Th₇Ni₃As₁₄ (space group Imm2) | r2SCAN | net spin moment: 0.00 μ_B/atom